Q: What does a mean-field microkinetic model on rev-vdW-DF2 (worse than guessing on published processes) give for an AB-type thermal ALD process (A = TiF4, B = SiH2I2) for TiSi2 on Si-terminated TiSi2(111) in the C54 structure (doses: 10 Pa for 2 s then 100 Pa for 10 s, with 5 s purges) (remark: this model missed its lab check; some by-products' volatility is assumed; saturation is unsure, as dense layers rebuild the surface; no growth of TiSi2; that may be false, as this functional puts deposition too far uphill)?
A: The net Si deposition per ALD cycle at 100 °C is 0.00 atoms/nm², the net Si deposition per ALD cycle at 200 °C is 0.10 atoms/nm² and the net Ti deposition per ALD cycle at 200 °C is 0.051 atoms/nm².